r²SCAN gives a (100)-oriented PuPd surface [Pnma, No. 62] (terminated by Pd over Pu) a moment within spheres of topmost atoms (Pu) of 5.11 μB.

HSE06 gives the (001) surface of karrooite (MgTi2O5) [Cmcm, No. 63] (terminated by half a layer of MgO over O, from the bulk band edges) an ionization potential of 7.07 eV.

r2SCAN+rVV10 with HSE06 band edges predicts that V_Bi in La4Bi2S9 [Pnma, No. 62] (crystallographic site 4c, frac. coords. [0.43, 0.25, 0.44]) (remark: further charges may be stable) has an emission width at 300 K (electron capture at charge -2) of 0.37 eV.

r²SCAN predicts that a (111)-oriented La3Ga surface [Pm-3m, No. 221] (terminated by La3Ga over La3Ga) has an outer atoms move out from slab middle (La) of 0.01 Å and an outer atoms move out from slab middle (Ga) of -0.29 Å.

r²SCAN predicts that a (011)-oriented Ce2CrN3 surface [Immm, No. 71] (terminated by half a layer of N over Cr and, on the other side, terminated by half a layer of N over Ce) has a mean surface energy of 1.86 J/m² and a mean tensile surface stress averaged over directions of -0.8 N/m.

r2SCAN with HSE06 band edges gives Mg_Ga in Ga5P3Se3 [Pmm2, No. 25] (at (0, 0.34, 0.01), Wyckoff 2g, synthesis conditions most conducive to this defect) (remark: further charges may be stable) a formation energy with Fermi level at valence band top (charge +1) of 0.99 eV, a formation energy with Fermi level at valence band top (charge 0) of 0.83 eV and a formation energy with Fermi level at valence band top (charge -1) of 1.38 eV.

r²SCAN predicts that a (0001)-oriented AlB2 surface [P6/mmm, No. 191] (terminated by 2 B over Al) has a work function of 6.00 eV.

r²SCAN gives interstitial Li diffusion in BN [F-43m, No. 216] (zinc-blende, singly positive) a migration barrier (in all three dimensions) of 1.78 eV.